Simulation summary

Ga4SnO7 in Pmn21, O vacancy, site 4b at 0.14 0.18 0.65; HSE06 (remark: further charges may be stable); (2+/0) defect level above the top of the valence band 1.67 eV; (2+/0) defect level below the bottom of the conduction band 2.23 eV